Simulation summary

According to r²SCAN, AcAsO (#63) has a mean atomic volume of 22.2 Å³ per atom.
According to r2SCAN+rVV10, from the elastic constants, NbCl4 (#12) has a longitudinal elastic wave velocity of the polycrystalline aggregate of 3.27 km/s, a polycrystalline shear wave velocity vs of 1.85 km/s and a Debye characteristic temperature from elastic data of 196 K.
According to r²SCAN, TaHf2Ge2 (#127) has a modulus of rigidity of 104 GPa and an E-modulus of 258 GPa.
At the r²SCAN level, LaGeH (Cmcm) shows a mean atomic volume of 18.5 Å³ per atom.
At the r²SCAN level, PdNiGe2 (#11) shows an electron–phonon coupling constant times mean square phonon energy (r2SCAN, including any spin–orbit correction) of 113 meV² and a logarithmic moment ω_log of the Eliashberg spectral function at the r2SCAN level, after any spin-orbit correction of 15.0 meV.
According to HSE06, Na2Zn2Se3 (C2/c) has a calculated Eg of 2.55 eV.
At the the Bethe-Salpeter equation for an X-ray absorption spectrum (on r2SCAN's bands) level, Ca5B3O9F (#8) (remark: at one of O's 5 sites) shows a Bethe–Salpeter O 1s photoabsorption cross section at the lowest-energy peak of 1.90 Mb.
At the HSE06 level, FeO (#15) shows a net spin moment of 0.00 μB/atom.